Calculated properties

According to r2SCAN+rVV10, MoCl5 adsorbed on a full inhibitor layer of thiophene (bound by thiophene → C4H4S*; 2.6 per nm²), less one molecule per cell, on bare Mo(110) surface (1.54 nm² cell) has a d(Cl_ads–Mo_surf), shortest of 2.52 Å, a height of the precursor Mo atom above the topmost heavy atom of the undisturbed layer of 1.5 Å and an adsorbate net charge from Bader analysis of -1.48 e.